We ran DFT-PBEsol on rhombohedral BaBiO<sub>3</sub> (biaxially strained by +2.25% in the (11-20) plane) and found that its average of the two in-plane principal stresses (tension taken as positive) is 3.018 GPa.
We ran rVV10 on TiSnPtS<sub>6</sub> (R3, #146) (+2.4% (0001) biaxial strain, out-of-plane dimension fixed) and found that its average of the two in-plane principal stresses (tension taken as positive) is 3.165 GPa.
We ran HISS on Ag8CuNi (Cmmm) (+3% biaxial strain in the (001) plane) and found that its average of the two in-plane principal stresses (tension taken as positive) is 2.311 GPa.
We ran mBEEF on CdZnSeTe (P3m1, #156) (biaxially strained by -1.5% in the (0001) plane) and found that its average of the two in-plane principal stresses (tension taken as positive) is -1.109 GPa.
We ran SevenNet-l3i5 (machine-learned potential) on CaGaH<sub>5</sub> (P2<sub>1</sub>, #4) (biaxially strained by +3% in the (001) plane) and found that its average of the two in-plane principal stresses (tension taken as positive) is 1.410 GPa.
We ran hybrid DFT (HSE06) on Y<sub>3</sub>Rh<sub>2</sub>Ag (P4/mmm, #123) (biaxially strained by +0.75% in the (001) plane) and found that its average of the two in-plane principal stresses (tension taken as positive) is 1.292 GPa.
When Sn<sub>3</sub>Si<sub>4</sub>C<sub>3</sub> (R3m, #160) (+3% (0001) biaxial strain, out-of-plane dimension fixed) is calculated with HISS, the average of the two in-plane principal stresses (tension taken as positive) is 6.735 GPa.
When B<sub>4</sub>N<sub>3</sub>As (P3m1, #156) (biaxially strained by -1.2% in the (0001) plane) is calculated with DFT-PBEsol (remark: doubtful: two programs disagree under PBEsol), the average of the two in-plane principal stresses (tension taken as positive) is -6.456 GPa.